Hg2Cs4TeS3 (Pm, No. 6) / PBE+D3(BJ) (remark: doubtful: it includes the strain energy of another functional's geometry) / energy of mixing from Cs2HgS2 and Cs2HgTe2 in the Pbam structure 9.310 meV/atom